DFT results

We ran r²SCAN+rVV10 on the W monomer on a monolayer of Zn strained pseudomorphically to Cu(100) (remark: functionals disagree on its spin; the added element's arrangement is assumed) and found that its minimum adatom–Zn distance at the TS of the lowest-barrier hop is 2.50 Å, its perpendicular height at the transition state for the most favourable hop, referenced to the clean surface's highest atom is 1.90 Å, its Bader partial charge at the lowest-barrier hop's transition state is 0.10 e and its Hirshfeld spin moment (absolute value) of the diffusing adatom at the top of the lowest hopping barrier is 3.88 μ_B.